Calculated properties

- orthorhombic Si4OCl4 (space group Amm2): HSE06 theoretical bandgap 1.98 eV